Calculated properties

DFT (r2SCAN) run on Au₃RbSe₂ (P3̄m1) finished: modulus of rigidity (G) = 6 GPa, Young's modulus E = 15 GPa
DFT (r2SCAN) run on Hf₂Pb (P6₃/mmc) finished: modulus of rigidity (G) = 51 GPa, Young's modulus E = 132 GPa
DFT (r2SCAN) run on Co₄GaSi₃Sr₂ (P4mm) finished: modulus of rigidity (G) = 61 GPa, Young's modulus E = 145 GPa
DFT (r2SCAN) run on Nb₂O₆Ta (P2₁/c) finished: modulus of rigidity (G) = 89 GPa, Young's modulus E = 237 GPa
DFT (r2SCAN) run on ZnZr₂ (I4/mmm) finished: modulus of rigidity (G) = 44 GPa, Young's modulus E = 115 GPa
r2SCAN+rVV10 run on 2-MnP4 (P-1) finished: modulus of rigidity (G) = 127 GPa, Young's modulus E = 296 GPa
DFT (r2SCAN) run on MgO₃₂Pt₇S₈ (P1̄) finished: modulus of rigidity (G) = 11 GPa, Young's modulus E = 30 GPa
r2SCAN+rVV10 run on InSbSe (P3̄m1) finished: modulus of rigidity (G) = 15 GPa, Young's modulus E = 37 GPa
DFT (r2SCAN) run on CoBe3 (P4/mmm) finished: modulus of rigidity (G) = 103 GPa, Young's modulus E = 253 GPa
DFT (r2SCAN) run on RbAgHfTe3 (P21/m) finished: modulus of rigidity (G) = 10 GPa, Young's modulus E = 26 GPa
DFT (r2SCAN) run on SbTc₂Ti (Fm3̄m) finished: modulus of rigidity (G) = 108 GPa, Young's modulus E = 281 GPa
r2SCAN+rVV10 run on Mo₂Se₃Te (P2₁/m) finished: modulus of rigidity (G) = 32 GPa, Young's modulus E = 78 GPa
DFT (r2SCAN) run on Er₅Pd₂Sc₂Te₂ (Imm2) finished: modulus of rigidity (G) = 32 GPa, Young's modulus E = 85 GPa
DFT (r2SCAN) run on CoHfZn (Imma) finished: modulus of rigidity (G) = 73 GPa, Young's modulus E = 186 GPa
DFT (r2SCAN) run on As₂BaOTi₂ (P4/mmm) finished: modulus of rigidity (G) = 41 GPa, Young's modulus E = 105 GPa
r2SCAN+rVV10 run on Sn5SbTe4 (R-3m) finished: modulus of rigidity (G) = 25 GPa, Young's modulus E = 64 GPa